Formula, Case, Theory, Remark, Energy relative to the polar orthorhombic Pca2_1 film [meV per formula unit]
"gadolinium-doped Hf0.5Zr0.5O2 in the polar Pca2_1 phase, Gd on 6.25% of cation sites with compensating V_O on 1.56% of O sites", "clamped to the polar phase's (001) plane at -3% biaxial strain, in its own lowest orientation, one quasi-random Hf15Zr15Gd2O63 cell", r²SCAN, not checked against measurements, -59.8
"tetragonal Hf0.5Zr0.5O2:Ce (P42/nmc, Ce at 6.25% of cations)", "clamped to the polar phase's (111) plane at +3% biaxial strain, in its own lowest orientation, one quasi-random Hf15Zr15Ce2O64 cell", GGA-PBEsol, "the same calculation in r2SCAN+rVV10 missed its lab check; the tetragonal cell is distorted, and is tetragonal only on average", -3.3
monoclinic (P21/c) Hf0.5Zr0.5O2 with Si on 6.25% of the cation sites, "clamped to the polar phase's (111) plane at -1% biaxial strain, in its own lowest orientation, one quasi-random Hf15Zr15Si2O64 cell", HSE06 on r2SCAN+rVV10 geometries, not checked against measurements; the monoclinic phase is strongly distorted, -33.0
"tetragonal (P42/nmc) phase of ZrO2 doped with Ba on 3.12% of cation sites, with 1.56% of the O sites vacant for charge compensation", "clamped to the polar phase's (111) plane at 0% biaxial strain, in its own lowest orientation, one quasi-random Zr31BaO63 cell", DFT-LDA, the same calculation in r2SCAN+rVV10 missed its lab check, 12.3